{"formula": "ScRhAu₂", "sg": "I4/mmm", "xc": "DFT (PBEsol)", "remark": "without LO-TO splitting", "highest zone-center phonon frequency [cm⁻¹]": 236}
{"formula": "InGa₂AsSb₂", "sg": "P3m1", "case": "-3% (101̄0) biaxial strain", "xc": "DFT (PBEsol)", "remark": "without LO-TO splitting", "highest zone-center phonon frequency [cm⁻¹]": 227}
{"formula": "CaAu₄ZnIn", "sg": "I4̄m2", "xc": "DFT (PBEsol)", "remark": "without LO-TO splitting", "highest zone-center phonon frequency [cm⁻¹]": 215}
{"formula": "RbYS2", "sg": "P63/mmc", "case": "+2.25% biaxial strain in the (10-10) plane", "xc": "DFT (PBEsol)", "remark": "without LO-TO splitting", "highest zone-center phonon frequency [cm⁻¹]": 302}
{"formula": "B₂NP", "sg": "I4̄2d", "case": "at a pressure of 3 GPa", "xc": "DFT (PBEsol)", "remark": "without LO-TO splitting", "highest zone-center phonon frequency [cm⁻¹]": 936}
{"formula": "PbCdS2", "sg": "P3m1", "xc": "rVV10", "remark": "without LO-TO splitting", "highest zone-center phonon frequency [cm⁻¹]": 316}
{"formula": "RuPtO₄", "sg": "Cmmm", "xc": "WC", "remark": "without LO-TO splitting", "highest zone-center phonon frequency [cm⁻¹]": 738}
{"formula": "Au3Cu", "sg": "I4/mmm", "case": "+1.2% biaxial strain in the (100) plane", "xc": "PET-OMAD-S (machine-learned potential)", "remark": "without LO-TO splitting", "highest zone-center phonon frequency [cm⁻¹]": 160}
{"formula": "InGa₂AlN₂Sb₂", "sg": "Pm", "xc": "DFT (PBEsol)", "remark": "without LO-TO splitting", "highest zone-center phonon frequency [cm⁻¹]": 796}
{"formula": "TlAlS₂", "sg": "C2/c", "xc": "DFT (r2SCAN)", "remark": "without LO-TO splitting", "highest zone-center phonon frequency [cm⁻¹]": 499}
{"formula": "HgGaI₄", "sg": "P1̄", "xc": "HSE06+D3(BJ)", "remark": "without LO-TO splitting", "highest zone-center phonon frequency [cm⁻¹]": 253}
{"formula": "CsScS₂O₈", "sg": "P3̄m1", "xc": "DFT (PBEsol)", "remark": "without LO-TO splitting", "highest zone-center phonon frequency [cm⁻¹]": 1234}